Calculated properties

Compound; Symmetry; System; Functional; Remark; VBM depth below vacuum [eV]
Li2BrI; I-42d; (110) surface, 8.6 Å film; GGA-PBEsol; -; 6.7
2H-vanadium(IV) selenide; -; sheet, 3 layers; HSE06+D3(BJ); -; 5.9
Fr2NaAsBr6; Fm-3m; (110) surface, 11.7 Å film; r²SCAN; -; 6.2
CuSbSe; Pmn21; (100) surface, 3.8 Å film; GGA-PBEsol; -; 4.6
FrZnBi; P-6m2; (11-20) surface, 7.0 Å film; r²SCAN; -; 3.5
monoclinic Ga4TeSeS2; Pm, #6; sheet, 2 layers; LDA; doubtful; 5.3
monoclinic In3Al2NP4; Cm, #8; (010) face, 7.8 Å film; HSE06; -; 6.0
SrYAgSSe2; Cmcm; (110) surface, 3.9 Å film; MS1; -; 4.8